Crystal & Space group & Functional & Remark & Result \\
\hline
Fe$_{6}$AlB$_{2}$ (1 1 2) surface & Immm & DFT (r2SCAN) & - & WF 4.54 eV \\
Zr$_{3}$BiTe & P2$_{1}$/m & r2SCAN+rVV10 & - & G-modulus 43 GPa; modulus of elasticity 109 GPa \\
Ba2ErV3O11 & P21/c & r2SCAN+U & 4f moments left out & net magnetic moment μ 0.00 μ_B/atom \\
HfVO$_{4}$ & C2/m & r2SCAN+U, with HSE06's ε∞ & - & maximum zone-center phonon frequency with LO-TO splitting 1029 cm-1; refractive index for light polarised along the slowest principal axis 2.10 \\